First-principles data

r2SCAN run on Hg₂STe (P-4m2, no. 115) finished: average volume per atom = 30.6 Å³/atom
LDA run on In₂GaAlSb₄ (Cm, no. 8), +4.5% biaxial strain in the (001) plane finished: average volume per atom = 32.4 Å³/atom